Calculated properties

Zn3Pd5 (space group Pbam) / r²SCAN / calculated band gap 0.00 eV
Zn6RhCa2 (space group P-3m1) / r²SCAN / Drude plasma energy ħΩ_p 4.68 eV / root mean square (RMS) electron velocity on the Fermi surface 6.42 ×10⁵ m/s / ρλ 15.3 ×10⁻¹⁶ Ω m² / minimum plasma frequency 4.67 eV / ħω_p (max) 4.71 eV / ρλ product along the best axis 15.1 ×10⁻¹⁶ Ω m²
monoclinic bismuth scandium oxide / r²SCAN / mh* along b 2.8 mₑ / effective mass of holes at 15° to the bc-plane normal 3.0 mₑ / hole band mass in a direction inclined at 15° to [001] 4.1 mₑ
InAg2Mg (space group P6_3/mmc) / r²SCAN / Vzz at the Mg nucleus 2.28 ×10²¹ V/m² / Mg-site field-gradient asymmetry parameter 0.00 / Mg quadrupolar coupling magnitude 11.0 MHz / highest Mg NQR frequency 3.29 MHz / Vzz at the Ag nucleus -4.94 ×10²¹ V/m² / Ag-site field-gradient asymmetry parameter 0.00